Computed values

| compound | system | functional | remark | result |
|---|---|---|---|---|
| a-InGaZnO4 at a low density of 5.24 g/cm³ | Ga atom (bonded to 4 O; 3.80 Å from the defect) at interstitial H (charge -1; as H on metal; nearest metals Zn at 1.7 Å, Zn at 1.8 Å, In at 3.1 Å, In at 3.4 Å and Zn at 3.7 Å) | HSE06 on r2SCAN geometries | such values missed their lab check; a learned potential made the glass; the structure isn't a minimum in HSE06; usually not the lowest form at this charge; includes a lasting rearrangement of the glass | quadrupole coupling C_Q of ⁷¹Ga -13.4 MHz |
| amorphous In-Ga-Zn oxide (In:Ga:Zn = 2:1:1) | Ga atom (bonded to 5 O; 3.89 Å from the defect) at an O vacancy holding two H (charge 0; as two H on metals; the missing O was bonded to 3 In and 1 Zn; nearest metals In at 2.0 Å, In at 2.2 Å, In at 2.3 Å, Zn at 3.1 Å and Ga at 3.6 Å) | LAK on r2SCAN geometries | such values missed their lab check; a learned potential made the glass | quadrupole coupling C_Q of ⁷¹Ga 18.5 MHz |
| Ga2O3 in the amorphous state | Ga atom (bonded to 4 O; to 5 O without the defect; 2.11 Å from the defect) at an O vacancy (charge +2; the missing O was bonded to 3 Ga; nearest metals Ga at 1.9 Å, Ga at 2.1 Å, Ga at 2.3 Å, Ga at 3.0 Å and Ga at 3.1 Å) | LAK on r2SCAN geometries | such values missed their lab check; a learned potential made the glass; includes a lasting rearrangement of the glass | quadrupole coupling C_Q of ⁷¹Ga 16.8 MHz |
| a-InGaZnO (In:Ga:Zn = 2:2:1) | Ga atom (bonded to 4 O at 1.81 to 1.91 Å) (the lower in coupling of 2 such), defect-free, quenched sample 8 | r²SCAN | such values missed their lab check; a learned potential made the glass | quadrupole coupling C_Q of ⁷¹Ga -22.8 MHz; field-gradient asymmetry η 0.30 |
| a-InGaZnO (In:Ga:Zn = 1:2:1) | Ga atom (bonded to 4 O and 1 H; to 5 O without the defect; 2.06 Å from the defect) at interstitial H (charge -1; as H on metal; nearest metals Zn at 1.5 Å, Ga at 2.1 Å, In at 3.3 Å, Zn at 3.4 Å and Ga at 3.5 Å) | r²SCAN | such values missed their lab check; a learned potential made the glass; usually not the lowest form at this charge; includes a lasting rearrangement of the glass | quadrupole coupling C_Q of ⁷¹Ga -10.9 MHz; field-gradient asymmetry η 0.76 |
| amorphous Ga-Zn-O with Ga:Zn = 1:2 | Ga atom (bonded to 4 O; 3.17 Å from the defect) at interstitial H (charge +1; as a hydroxyl; nearest metals Ga at 2.4 Å, Zn at 2.4 Å, Zn at 2.4 Å, Zn at 2.7 Å and Zn at 2.9 Å) | r²SCAN | such values missed their lab check; a learned potential made the glass; includes a lasting rearrangement of the glass | quadrupole coupling C_Q of ⁷¹Ga 25.6 MHz; field-gradient asymmetry η 0.74 |
| amorphous In-Ga-Zn oxide (In:Ga:Zn = 1:3:2) | Ga atom (bonded to 4 O; 3.96 Å from the defect) at an O vacancy holding two H (charge 0; as two H on metals; the missing O was bonded to 2 Ga and 1 Zn; nearest metals Ga at 1.7 Å, Zn at 2.0 Å, Ga at 2.0 Å, Ga at 3.1 Å and In at 3.4 Å) | LAK on r2SCAN geometries | such values missed their lab check; a learned potential made the glass | quadrupole coupling C_Q of ⁷¹Ga 18.1 MHz |
| amorphous Ga-Zn-O with Ga:Zn = 5:1 | Ga atom (bonded to 4 O and 1 H; to 5 O without the defect; 1.73 Å from the defect) at an O vacancy holding two H (charge 0; as two H on metals; the missing O was bonded to 3 Ga; nearest metals Ga at 1.6 Å, Ga at 2.0 Å, Ga at 2.1 Å, Ga at 3.5 Å and Ga at 3.5 Å) | HSE06 on r2SCAN geometries | such values missed their lab check; a learned potential made the glass | quadrupole coupling C_Q of ⁷¹Ga -11.3 MHz |
| amorphous In-Ga-Zn oxide (In:Ga:Zn = 5:1:6) | Ga atom (bonded to 4 O; 3.42 Å from the defect) at interstitial H (charge -1; as H on metal; nearest metals Zn at 1.7 Å, Zn at 1.8 Å, Zn at 2.7 Å, Zn at 3.1 Å and Zn at 3.2 Å) | LAK on r2SCAN geometries | such values missed their lab check; a learned potential made the glass; usually not the lowest form at this charge | quadrupole coupling C_Q of ⁷¹Ga -10.3 MHz |
| a-InGaZnO (In:Ga:Zn = 4:2:3) | Ga atom (bonded to 5 O; 3.43 Å from the defect) at an O vacancy holding one H (charge +1; as H on metal; the missing O was bonded to 3 In and 1 Zn; nearest metals In at 2.1 Å, In at 2.3 Å, Zn at 2.3 Å, In at 2.4 Å and Zn at 3.2 Å) | LAK on r2SCAN geometries | such values missed their lab check; a learned potential made the glass | quadrupole coupling C_Q of ⁷¹Ga 12.2 MHz |
| amorphous In-Ga oxide (In:Ga = 1:2) | Ga atom (bonded to 5 O; 2.21 Å from the defect) at interstitial H (charge -1; as H on metal; nearest metals Ga at 1.5 Å, Ga at 2.2 Å, Ga at 2.8 Å, Ga at 3.1 Å and Ga at 3.7 Å) | LAK on r2SCAN geometries | such values missed their lab check; a learned potential made the glass; usually not the lowest form at this charge; includes a lasting rearrangement of the glass | quadrupole coupling C_Q of ⁷¹Ga -24.0 MHz |
| a-InGaZnO (In:Ga:Zn = 1:4:1) | Ga atom (bonded to 4 O; 2.95 Å from the defect) at an O vacancy holding one H (charge +1; as H on metal; the missing O was bonded to 3 Ga; nearest metals Ga at 1.8 Å, Ga at 2.3 Å, Ga at 2.8 Å, Ga at 3.0 Å and Ga at 3.1 Å) | HSE06 on r2SCAN geometries | such values missed their lab check; a learned potential made the glass | quadrupole coupling C_Q of ⁷¹Ga 23.8 MHz |